Relaxed structures from a DFT study of O on Sb's site at the Al core of the 30° Shockley partial in AlSb (F-43m)

They can include metastable forms and reference structures, such as a clean host or a free molecule. Learned potentials proposed many of the starting structures, and made any amorphous part.

The defect in the dipole's cell (Al288OSb287, net moment 1 μB), relaxed in r2SCAN:
576
Lattice="23.3494 -21.4254 1.0394 22.1577 21.4254 -0.9375 0 0 17.4789" pbc="T T T"
Sb 13.608 10.252 -0.401
Al 16.148 11.143 -0.268
Al 31.297 11.131 -0.335
Sb 18.729 6.683 -0.209
Sb 26.308 6.67 -0.166
Al 21.258 7.563 -0.169
Al 28.815 7.564 -0.219
Sb 21.229 10.237 -0.186
Sb 28.79 10.231 -0.232
Al 23.753 11.125 -0.177
Sb 16.172 13.831 -0.249
Al 18.717 14.699 -0.158
Al 26.276 14.692 -0.173
Sb 23.886 3.105 -0.088
Al 18.803 4.009 -0.138
Al 26.399 4 -0.114
Sb 23.757 13.799 -0.142
Sb 18.779 17.376 -0.073
Sb 26.301 17.366 -0.092
Al 16.572 0.45 0.036
Al 24.017 0.432 0.044
Al 21.317 18.283 -0.038
Sb 14.114 -0.493 0.102
Al 33.529 4.287 0.161
Al 14.144 -3.174 0.285
Al 29.28 -3.113 0.257
Sb 31.914 -7.548 0.422
Sb 34.473 -3.888 0.42
Al 11.691 -6.868 0.493
Al 34.443 -6.6 0.522
Sb 11.712 -4.239 0.501
Sb 9.143 -7.64 0.643
Al 6.651 -3.151 0.78
Al 37.029 -3.071 0.916
Sb 6.698 -0.46 0.962
Al 4.246 0.48 1.051
Sb 44.859 -0.459 1.163
Al 42.363 0.447 1.218
Sb 4.598 3.141 1.312
Sb 37.183 -0.414 1.369
Al 7.175 4.004 1.401
Al 37.581 4.091 1.547
Sb 7.232 6.688 1.494
Sb 37.612 6.74 1.646
Al 9.786 7.548 1.696
Sb 12.442 3.071 1.819
Sb 32.565 10.302 1.844
Al 12.339 11.174 1.759
Sb 35.105 3.204 1.867
Sb 14.911 6.681 1.867
Al 32.551 7.654 1.863
Sb 17.426 10.252 1.932
Sb 10.439 -0.674 2.009
Al 14.973 4 1.952
Sb 22.528 6.672 2.025
Sb 30.071 6.691 1.969
Al 17.446 7.571 1.961
Al 25.045 7.56 2.022
Sb 25.014 10.231 2.005
Al 19.962 11.129 1.997
Al 27.53 11.121 1.964
Sb 19.976 13.807 2.03
Sb 27.526 13.789 1.995
Sb 32.713 -0.469 2.149
Sb 20.087 3.114 2.07
Sb 27.604 3.101 2.108
Al 22.607 3.999 2.088
Al 30.08 4.023 2.1
Al 22.506 14.697 2.054
Sb 22.555 17.374 2.138
Al 25.081 18.282 2.119
Sb 25.309 -0.462 2.23
Al 12.829 0.439 2.225
Al 20.258 0.444 2.236
Al 27.818 0.432 2.201
Sb 20.29 -18.292 2.304
Al 22.843 -17.394 2.312
Sb 17.759 -0.455 2.269
Sb 22.963 -14.721 2.419
Al 25.5 -13.829 2.44
Al 22.993 -6.691 2.444
Sb 22.934 -4.018 2.374
Al 17.886 -3.129 2.391
Al 25.456 -3.133 2.383
Al 17.969 -13.807 2.487
Sb 25.534 -11.151 2.474
Sb 17.974 -11.139 2.52
Al 20.492 -10.252 2.473
Al 28.07 -10.265 2.529
Sb 20.473 -7.579 2.458
Sb 28.067 -7.586 2.5
Al 15.431 -6.715 2.532
Sb 15.389 -4.042 2.479
Sb 30.561 -4.016 2.487
Al 33.088 -3.094 2.543
Al 30.601 -6.694 2.584
Al 10.41 -3.287 2.622
Sb 33.161 -11.177 2.685
Al 12.948 -10.307 2.656
Sb 12.936 -7.649 2.69
Sb 35.712 -7.55 2.739
Al 35.039 0.647 2.653
Al 7.881 -6.753 2.845
Sb 7.892 -4.092 2.914
Al 38.264 -6.705 2.979
Al 8.167 0.438 3.04
Sb 38.329 -4.028 3.069
Al 40.889 -3.151 3.168
Sb 3.052 -0.46 3.232
Al 0.563 0.457 3.288
Sb 41.143 -0.481 3.394
Al 38.652 0.39 3.493
Sb 8.499 3.075 3.57
Sb 38.789 3.095 3.684
Al 11.081 3.91 3.94
Sb 11.07 6.617 3.909
Al 36.364 7.622 3.854
Al 33.843 4.181 4.044
Sb 33.829 6.819 4.015
Al 13.606 7.553 4.028
Sb 13.608 10.25 3.97
Sb 28.794 10.25 4.144
Al 16.149 11.134 4.111
Al 31.301 11.161 4.054
Sb 16.173 13.818 4.14
Sb 16.272 3.115 4.178
Sb 31.412 3.102 4.217
Al 18.805 4.005 4.241
Sb 18.728 6.682 4.164
Sb 26.311 6.676 4.21
Al 21.259 7.561 4.207
Al 28.817 7.583 4.163
Sb 21.234 10.237 4.185
Al 23.76 11.126 4.197
Sb 23.769 13.803 4.228
Al 18.715 14.694 4.22
Al 26.292 14.699 4.2
Sb 23.863 3.105 4.296
Al 26.363 4.004 4.292
Sb 18.776 17.37 4.316
Sb 26.341 17.376 4.273
Al 21.313 18.277 4.341
Sb 21.541 -0.454 4.422
Sb 29.015 -0.466 4.434
Al 16.451 0.446 4.422
Al 24.045 0.435 4.41
Al 31.509 0.403 4.365
Sb 24.12 -18.287 4.491
Al 26.673 -17.39 4.532
Al 21.663 -3.125 4.55
Sb 13.943 -0.471 4.499
Al 19.132 -17.402 4.558
Sb 26.766 -14.713 4.627
Al 21.726 -13.824 4.62
Sb 24.258 -7.582 4.64
Al 19.212 -6.689 4.645
Sb 19.153 -4.018 4.58
Sb 26.73 -4.027 4.593
Al 29.254 -3.131 4.639
Sb 19.207 -14.724 4.653
Al 29.312 -13.833 4.707
Sb 21.747 -11.147 4.656
Sb 29.352 -11.147 4.726
Al 16.723 -10.25 4.718
Al 24.272 -10.258 4.658
Sb 16.7 -7.583 4.71
Al 26.786 -6.701 4.672
Al 14.11 -3.143 4.651
Sb 14.215 -11.154 4.822
Al 31.895 -10.259 4.848
Sb 31.913 -7.562 4.792
Sb 34.482 -3.912 4.788
Al 11.649 -6.714 4.86
Al 34.448 -6.62 4.893
Sb 11.614 -4.035 4.87
Sb 9.139 -7.605 5.02
Al 6.712 -3.156 5.151
Al 37.067 -3.108 5.254
Sb 6.933 -0.471 5.261
Al 35.113 0.697 5.263
Al 4.418 0.45 5.37
Sb 44.819 -0.466 5.561
Al 42.325 0.442 5.629
Sb 37.435 -0.481 5.708
Sb 4.614 3.126 5.663
Al 7.186 3.987 5.75
Al 37.608 4.089 5.893
Sb 7.239 6.676 5.85
Sb 37.633 6.745 6.004
Sb 35.129 3.223 6.132
Al 9.79 7.539 6.062
Al 12.338 11.17 6.131
Sb 12.413 3.057 6.198
Sb 14.902 6.671 6.242
Al 32.568 7.655 6.22
Sb 32.568 10.304 6.223
Al 14.95 3.986 6.328
Sb 30.089 6.688 6.33
Al 17.439 7.564 6.334
Sb 17.425 10.245 6.308
Al 27.536 11.118 6.347
Al 30.141 4.015 6.387
Sb 22.535 6.672 6.402
Al 25.054 7.558 6.402
Sb 25.019 10.23 6.382
Al 19.962 11.124 6.367
Sb 19.983 13.8 6.4
Sb 27.526 13.786 6.375
Al 22.512 14.697 6.42
Sb 32.96 -0.398 6.5
Sb 20.095 3.118 6.451
Sb 27.646 3.107 6.47
Al 22.618 3.999 6.484
Sb 22.573 17.373 6.503
Al 25.1 18.287 6.479
Sb 25.28 -0.462 6.626
Sb 17.765 -0.45 6.6
Al 20.265 0.447 6.587
Al 27.777 0.434 6.609
Sb 20.384 -18.302 6.724
Al 22.906 -17.392 6.707
Al 12.654 0.416 6.679
Sb 22.982 -14.716 6.796
Al 25.511 -13.819 6.815
Sb 25.545 -11.141 6.846
Al 20.498 -10.244 6.847
Sb 20.471 -7.572 6.835
Al 22.991 -6.688 6.82
Sb 15.378 -4.027 6.834
Sb 22.928 -4.015 6.752
Al 17.879 -3.121 6.753
Al 25.447 -3.132 6.76
Al 17.983 -13.797 6.852
Sb 17.981 -11.13 6.894
Al 28.08 -10.256 6.901
Sb 28.081 -7.575 6.87
Al 15.428 -6.697 6.896
Sb 30.589 -3.994 6.851
Al 33.119 -3.052 6.897
Al 12.939 -10.276 7.009
Sb 12.928 -7.62 7.011
Al 30.616 -6.678 6.951
Sb 33.162 -11.186 7.057
Sb 35.709 -7.556 7.116
Al 10.391 -3.237 7.14
Al 7.883 -6.76 7.243
Sb 7.886 -4.1 7.322
Al 38.257 -6.702 7.361
Sb 38.307 -4.02 7.461
Al 40.869 -3.143 7.548
Sb 3.123 -0.454 7.539
Al 8.057 0.454 7.549
Sb 10.424 -0.646 7.596
Al 0.628 0.454 7.617
Sb 41.062 -0.466 7.811
Al 38.565 0.468 7.945
Sb 8.46 3.098 7.955
Sb 38.814 3.143 8.047
Al 36.376 7.626 8.209
Al 11.056 3.907 8.315
Al 33.85 4.11 8.3
Sb 11.063 6.616 8.284
Sb 13.606 10.253 8.344
Sb 33.859 6.76 8.353
Al 13.599 7.554 8.399
Sb 16.272 3.109 8.545
Sb 18.728 6.683 8.534
Al 28.843 7.554 8.535
Sb 28.803 10.223 8.52
Al 16.148 11.138 8.483
Al 31.317 11.114 8.45
Sb 16.175 13.824 8.514
Sb 31.409 3.136 8.567
Al 18.794 4.008 8.609
Sb 26.329 6.667 8.588
Al 21.257 7.564 8.576
Sb 21.231 10.239 8.557
Al 23.755 11.129 8.566
Sb 23.762 13.804 8.6
Al 18.721 14.694 8.585
Al 26.282 14.701 8.57
Sb 26.32 17.375 8.649
Al 31.628 0.473 8.656
Sb 23.917 3.111 8.681
Al 26.443 3.997 8.682
Sb 18.79 17.37 8.674
Al 21.33 18.279 8.703
Sb 14.057 -0.47 8.834
Sb 21.509 -0.447 8.806
Sb 29.12 -0.448 8.768
Al 16.527 0.442 8.785
Al 24.022 0.438 8.8
Sb 24.161 -18.292 8.882
Al 19.165 -17.39 8.931
Al 26.704 -17.394 8.903
Al 21.653 -3.119 8.925
Sb 19.217 -14.714 9.022
Sb 26.777 -14.715 8.995
Al 21.735 -13.817 8.991
Sb 21.757 -11.141 9.025
Al 24.281 -10.251 9.029
Sb 24.269 -7.575 9.009
Al 19.201 -6.68 9.018
Al 26.797 -6.689 9.04
Sb 19.139 -4.008 8.952
Sb 26.747 -4.013 8.96
Al 14.114 -3.148 9.024
Al 29.275 -3.118 9
Al 29.323 -13.841 9.072
Sb 29.356 -11.153 9.095
Al 16.715 -10.242 9.086
Sb 16.686 -7.573 9.081
Sb 14.201 -11.135 9.185
Al 31.896 -10.26 9.217
Sb 31.91 -7.562 9.163
Al 11.684 -6.82 9.241
Sb 11.677 -4.192 9.248
Sb 34.463 -3.911 9.158
Al 34.441 -6.617 9.266
Sb 9.151 -7.65 9.404
Al 6.672 -3.128 9.526
Al 37.023 -3.072 9.636
Sb 6.756 -0.441 9.71
Al 4.291 0.469 9.782
Sb 44.895 -0.465 9.901
Al 42.401 0.442 9.958
Sb 37.2 -0.411 10.086
Sb 4.602 3.137 10.054
Al 7.177 4 10.136
Sb 7.235 6.686 10.233
Al 37.631 4.087 10.251
Sb 35.122 3.311 10.442
Sb 37.632 6.746 10.37
Al 9.788 7.545 10.436
Al 12.339 11.181 10.504
Sb 12.427 3.058 10.562
Sb 14.905 6.677 10.608
Al 32.642 7.527 10.618
Sb 32.6 10.207 10.61
Al 14.952 3.994 10.69
Sb 30.125 6.669 10.714
Al 17.44 7.568 10.703
Sb 17.425 10.248 10.679
Sb 25.015 10.231 10.746
Al 19.96 11.13 10.738
Al 27.532 11.12 10.704
Sb 27.526 13.788 10.736
Sb 20.084 3.114 10.813
Al 22.607 3.998 10.835
Al 30.301 4.005 10.842
Sb 22.53 6.671 10.767
Al 25.048 7.559 10.762
Sb 19.978 13.807 10.774
Al 22.507 14.7 10.793
Sb 10.371 -0.655 10.902
Sb 32.767 -0.439 10.909
Sb 27.765 3.115 10.872
Sb 22.562 17.376 10.882
Al 25.089 18.286 10.857
Sb 17.731 -0.451 11.019
Sb 25.34 -0.448 10.978
Al 12.753 0.416 10.99
Al 20.237 0.444 10.982
Al 27.858 0.44 10.956
Sb 20.381 -18.302 11.109
Al 22.907 -17.393 11.084
Sb 22.944 -4.007 11.116
Al 17.87 -3.123 11.136
Al 25.468 -3.121 11.128
Sb 22.982 -14.717 11.169
Al 17.979 -13.795 11.216
Al 25.514 -13.824 11.185
Sb 25.544 -11.145 11.217
Al 20.501 -10.241 11.211
Sb 20.479 -7.569 11.197
Sb 28.076 -7.578 11.241
Al 23 -6.681 11.186
Sb 15.368 -4.028 11.219
Sb 30.572 -4.002 11.225
Sb 17.985 -11.128 11.255
Al 28.078 -10.259 11.269
Al 15.42 -6.701 11.278
Al 30.608 -6.682 11.322
Al 33.098 -3.071 11.274
Al 35.069 0.796 11.255
Sb 33.163 -11.177 11.43
Al 12.939 -10.287 11.4
Sb 12.922 -7.628 11.437
Al 10.396 -3.234 11.402
Sb 35.711 -7.54 11.489
Al 7.88 -6.75 11.592
Al 38.257 -6.678 11.728
Sb 7.892 -4.091 11.664
Sb 38.309 -3.988 11.82
Al 40.885 -3.151 11.904
Al 8.174 0.437 11.865
Sb 3.078 -0.456 11.971
Al 0.586 0.455 12.033
Sb 41.16 -0.485 12.125
Al 38.673 0.391 12.203
Sb 8.48 3.087 12.321
Sb 38.779 3.084 12.408
Al 36.376 7.626 12.577
Al 11.063 3.904 12.674
Sb 11.069 6.614 12.653
Sb 13.608 10.252 12.712
Sb 33.921 6.633 12.812
Al 13.602 7.552 12.767
Al 31.316 11.132 12.778
Sb 16.257 3.106 12.914
Al 34.285 3.953 12.884
Sb 18.723 6.676 12.902
Sb 26.323 6.67 12.942
Al 21.252 7.56 12.942
Al 28.831 7.573 12.878
Sb 21.229 10.236 12.924
Sb 28.801 10.24 12.877
Al 16.145 11.143 12.85
Al 23.754 11.128 12.932
Sb 16.169 13.831 12.879
Al 26.287 14.699 12.935
Sb 23.896 3.108 13.024
Sb 31.677 3.12 13.029
Al 18.789 3.999 12.976
Al 26.409 3.997 13.002
Sb 23.765 13.804 12.967
Al 18.713 14.7 12.96
Sb 26.334 17.377 13.017
Al 24.049 0.437 13.142
Al 31.595 0.435 13.146
Sb 18.768 17.377 13.057
Al 21.306 18.282 13.078
Sb 21.545 -0.454 13.154
Sb 29.087 -0.442 13.183
Al 16.419 0.438 13.183
Sb 24.146 -18.29 13.267
Al 19.127 -17.398 13.31
Al 26.692 -17.388 13.284
Sb 19.153 -4.021 13.315
Sb 26.755 -4.01 13.335
Al 21.663 -3.126 13.289
Sb 13.901 -0.472 13.275
Sb 19.197 -14.726 13.389
Sb 26.775 -14.709 13.373
Al 21.722 -13.824 13.362
Al 29.319 -13.824 13.446
Sb 21.747 -11.148 13.395
Al 24.275 -10.253 13.399
Sb 16.701 -7.59 13.445
Sb 24.268 -7.576 13.379
Al 19.211 -6.693 13.384
Al 26.798 -6.687 13.414
Al 14.098 -3.141 13.404
Al 29.285 -3.106 13.386
Sb 29.358 -11.137 13.468
Al 16.726 -10.258 13.454
Sb 31.917 -7.543 13.533
Sb 34.467 -3.877 13.53
Sb 14.219 -11.156 13.551
Al 31.899 -10.245 13.59
Al 11.642 -6.713 13.62
Al 34.446 -6.594 13.64
Sb 11.602 -4.034 13.637
Sb 9.141 -7.629 13.755
Al 35.263 1.243 13.827
Al 6.702 -3.154 13.887
Al 37.015 -3.011 13.978
Sb 6.899 -0.471 14.044
Al 4.396 0.456 14.141
O 35.505 3.146 14.052
Sb 44.81 -0.46 14.296
Sb 37.356 -0.341 14.42
Al 42.312 0.448 14.367
Sb 4.619 3.131 14.419
Al 37.182 3.849 14.433
Al 7.183 4.007 14.491
Sb 7.24 6.691 14.596
Sb 37.515 6.555 14.709
Al 9.791 7.549 14.8
Sb 12.394 3.041 14.946
Al 32.572 7.606 14.909
Sb 32.578 10.263 14.948
Al 12.341 11.18 14.87
Sb 14.895 6.66 14.98
Sb 17.422 10.24 15.042
Al 14.94 3.972 15.064
Al 30.185 4.028 15.075
Sb 22.53 6.671 15.132
Sb 30.083 6.691 15.063
Al 17.433 7.557 15.071
Al 25.048 7.559 15.122
Sb 25.012 10.229 15.113
Al 19.958 11.123 15.104
Al 27.529 11.115 15.07
Sb 19.979 13.8 15.138
Sb 27.519 13.782 15.108
Sb 20.09 3.114 15.176
Sb 27.682 3.107 15.185
Al 22.611 3.999 15.195
Al 22.507 14.697 15.158
Sb 22.561 17.374 15.242
Al 25.085 18.286 15.217
Sb 17.778 -0.459 15.33
Sb 33.17 -0.156 15.254
Al 20.273 0.444 15.318
Al 27.785 0.432 15.33
Sb 25.286 -0.465 15.355
Sb 20.348 -18.298 15.484
Al 22.884 -17.387 15.459
Sb 22.978 -14.711 15.538
Sb 22.928 -4.029 15.487
Al 17.886 -3.132 15.492
Al 25.449 -3.137 15.495
Al 12.657 0.412 15.502
Al 17.891 -13.904 15.582
Al 25.512 -13.809 15.555
Sb 17.936 -11.211 15.626
Sb 25.554 -11.128 15.586
Al 20.46 -10.29 15.582
Al 28.092 -10.23 15.64
Sb 20.457 -7.608 15.57
Sb 28.111 -7.539 15.61
Al 15.433 -6.716 15.634
Al 22.979 -6.706 15.556
Sb 15.387 -4.045 15.567
Sb 30.663 -3.904 15.594
Al 33.205 -2.883 15.644
Al 12.945 -10.303 15.74
Sb 12.936 -7.65 15.747
Al 30.651 -6.613 15.691
Sb 33.165 -11.175 15.796
Sb 35.71 -7.542 15.854
Al 10.381 -3.283 15.92
Al 7.875 -6.768 15.962
Al 38.249 -6.659 16.085
Sb 7.868 -4.11 16.057
Sb 38.282 -3.962 16.174
Al 40.853 -3.126 16.282
Sb 3.088 -0.455 16.291
Al 7.991 0.475 16.319
Al 0.599 0.458 16.362
Sb 10.367 -0.667 16.529
Sb 41.026 -0.448 16.545
Al 38.517 0.47 16.69
Sb 8.455 3.109 16.697
Sb 38.536 3.148 16.688
Al 36.396 7.581 16.933
Sb 11.062 6.623 17.024
Al 11.055 3.919 17.057
Sb 33.841 6.814 17.107
Al 13.602 7.553 17.137
Sb 16.279 3.11 17.279
Sb 31.254 3.108 17.344
Al 31.628 0.451 17.368
Sb 21.511 -0.456 17.534
Sb 29.108 -0.444 17.498
Sb 24.148 -18.289 17.623
Al 18.978 -17.404 17.615
Al 26.693 -17.387 17.643
Sb 26.774 -14.709 17.734
Al 21.701 -13.835 17.722
Sb 24.265 -7.582 17.745
Sb 19.143 -4.025 17.686
Sb 26.751 -4.014 17.696
Al 21.654 -3.129 17.658
Sb 19.168 -14.736 17.755
Al 29.32 -13.832 17.813
Sb 21.738 -11.157 17.761
Sb 29.357 -11.143 17.835
Al 16.709 -10.273 17.819
Al 24.268 -10.26 17.764
Sb 16.688 -7.601 17.815
Al 19.2 -6.699 17.752
Al 26.795 -6.691 17.776
Sb 14.198 -11.177 17.915
Al 31.896 -10.249 17.953
